Q: What does DD-PBE0 on HSE06 geometries give for an osmium-on-aluminum substitution in corundum (aluminum(III) oxide) (charge 0, spin 1/2, about C3 symmetry, nucleus: O with 3 Al at 1.84 to 2.03 Å and 1 Os at 2.04 Å, 2.04 Å from the atom with the most spin, mean of 3 alike)?
A: The ¹⁷O hyperfine coupling (Axx + Ayy + Azz)/3 is -1.93 MHz, the ¹⁷O dipolar hyperfine coupling T (A∥ = a_iso + 2T) is -4.48 MHz, the oxygen-17 quadrupole coupling constant (QCC) is 3.06 MHz and the net unpaired spin inside the atomic Voronoi polyhedron is 0.028 electrons.

Q: What does PBEsol on HSE06 geometries give for Ba on Hf's site next to Nb on Hf's site in monoclinic HfO2 (P21/c) (charge -2, spin 1/2, about C1 symmetry, nucleus: O with 1 Nb at 2.06 Å and 2 Hf at 2.07 to 2.13 Å, 2.06 Å from the atom with the most spin)?
A: The ¹⁷O hyperfine coupling (Axx + Ayy + Azz)/3 is 3.60 MHz, the ¹⁷O dipolar hyperfine coupling T (A∥ = a_iso + 2T) is -3.60 MHz, the oxygen-17 quadrupole coupling constant (QCC) is 1.73 MHz and the net unpaired spin inside the atomic Voronoi polyhedron is 0.037 electrons.

Task: estimate the HSE result for a nickel-on-zirconium substitution in monoclinic zirconium(IV) oxide (P21/c) (charge -1, spin 1/2, about C1 symmetry, nucleus: O with 1 Ni at 1.86 Å and 2 Zr at 2.07 to 2.08 Å, 1.86 Å from the atom with the most spin).
Answer: ¹⁷O hyperfine coupling (Axx + Ayy + Azz)/3 -5.42 MHz, ¹⁷O dipolar hyperfine coupling T (A∥ = a_iso + 2T) 8.84 MHz, oxygen-17 quadrupole coupling constant (QCC) -6.45 MHz, electric field gradient asymmetry parameter 0.31, net unpaired spin inside the atomic Voronoi polyhedron -0.064 electrons and spin-up minus spin-down p occupation in the atom's PAW sphere -0.057 electrons